DFT results

compound	symmetry	case	theory	remark	result
alpha-quartz GeO$_{2}$	-	B$_{Ge}$	r2SCAN with HSE06 band edges + a polaron self-interaction correction	this method missed its lab check on levels	structural relaxation energy after a defect of charge 0 captures an electron 1.88 eV; average phonon energy for electron capture in charge state 0 46 meV; lower limit of the Huang-Rhys parameter for electron capture at q = 0 41.2; classical energy barrier to non-radiative electron capture by the defect in charge state 0 0.14 eV
0.25 ML O(fcc)/Ir(111)-(2×2)	-	surface Ir atom (bonded to 9 Ir, and to C of the adsorbate; 1.2 Å below the adsorbate-free surface's top heavy atom) beside intact adsorbed (1,5-cyclooctadiene)(ethylcyclopentadienyl)iridium, surface coverage 0.98 nm⁻²	r2SCAN on r2SCAN+rVV10 geometries	-	Ir Bader charge (ground state) 0.07 e; net Bader charge of the core-ionized iridium atom, core-hole charge included -0.10 e
diamond (space group Fd-3m) doped with 1.56 at.% substitutional antimony on carbon sites (2.8×10²¹ atoms/cm³)	-	periodically doped with neutral impurities, r2SCAN cell parameters from before doping, excluding SOC	TASK on r2SCAN geometries	not checked against measurements	ΔE$_{C}$ on doping, lowest sublevel of the split edge -0.304 eV; spectral weight of the lowest level of the split conduction band edge 48 %; conduction band edge shift ΔE$_{c}$ on doping (second-lowest split level) -0.061 eV; spectral weight of the second-lowest level of the split conduction band edge 47 %
luzonite Ga3AlAs4	P-43m	Ti on Ga's site, an ordered alloy	r2SCAN with HSE06 band edges	this method missed its lab check	highest thermodynamically stable charge state 1 e; lowest stable net charge -1 e